Calculated properties

Task: estimate the PBE0-D3(BJ)/SMD//B3LYP-D4 result for the aqueous cleavage of the Sc-N bond of Sc(OH)2(H2O)-NHSc(OH)2(H2O) (a cluster model of ScN) by H2O2 (keeping its O-O bond) (explicit solvation by 3 further H2O, 1 mol dm⁻³ etchant, mechanism in which the metal first coordinates the new ligand) (remark: this method missed its lab check; the metal has fewer neighbors than in many solids, so may react far more easily than its film; the metal may hold too few waters; ωB97M-V's barriers on metals are below measured ones; forms with a further bridge, which can be much lower, were left out).
Answer: Gibbs energy barrier at 25 °C (largest rise from the reactants or any minimum reached first) 56.9 kJ/mol and log10 of the Eyring rate per bond in s⁻¹ (25 °C, 1 mol/L of etchant) 2.8

Task: estimate the r2SCAN+rVV10 result for rutile-phase TiO2 ((001) layer biaxially strained by +0.5%, I212121 space group) (remark: not checked against measurements; its symmetry isn't settled).
Answer: theoretical band gap 2.2 eV

Task: estimate the r2SCAN+rVV10 result for wurtzite AlN with Ca on 8.33% of the cation sites and Ti on 8.33% of the cation sites ((0001) film at -3% biaxial strain, one quasi-random Al40Ca4Ti4N48 cell).
Answer: mean Born effective charge of Al (perpendicular to c) 2.57 e, mean Born effective charge of Al (along c) 2.71 e, mean Born effective charge of Ca (perpendicular to c) 2.23 e, mean Born effective charge of Ca (along c) 2.39 e, mean Born effective charge of Ti (perpendicular to c) 3.50 e and mean Born effective charge of Ti (along c) 3.84 e

Task: estimate the B2GP-PLYP-D3(BJ)//ωB97X-D3(BJ) result for the gas-phase dissociative electron attachment e⁻ + Al(OiPr)3 → Al(OiPr)2⁻ + OiPr (remark: not checked against measurements).
Answer: thermochemical threshold energy at 0 K 3.58 eV